{"compound": "amorphous indium gallium zinc oxide (In:Ga:Zn = 2:1:1 in atomic ratio) with interstitial hydrogen", "system": "structure 6, 171 atoms per cell", "method": "r²SCAN", "remark": "a learned potential made the glass; not checked against measurements; the RPA puts such levels lower in energy", "level depth EC − ε(+1/-1) with each charge at its own most stable site (charge -1 limited to the hydride form) [eV]": -1.20}